{"formula": "an O vacancy near the interface of amorphous Al2O3 on amorphous SiO2", "case": "0.6 Å into the amorphous Al2O3 from interface 1", "xc": "TASK", "remark": "one site in one model; a lower structure may be missing; the same calculation in HSE06 missed its lab check", "(+2/0) charge transition level above the VBM of amorphous Al2O3 [eV]": 1.93}